Computed values

| formula | space group | system | theory | result |
|---|---|---|---|---|
| trigonal WTiSiC₃ | P3m1 | - | LDA (VWN) | density of states within about 0.2 eV of the Fermi level 0.387 states/eV per atom |
| Mo2RuAl | P4mm | on the lattice of Mo2RuCu | LDA | density of states within about 0.2 eV of the Fermi level 0.768 states/eV per atom; mean Fermi velocity 3.318 10⁵ m/s |
| Hg6S2Te3Se | Cm | on the lattice of Cd6S2Te3Se | GGA-PBEsol | calculated band gap 0.00 eV |
| orthorhombic hafnium nickel nitride (Hf₃NiN) | Cmcm | - | optPBE-vdW | volume 15.7 Å³/atom |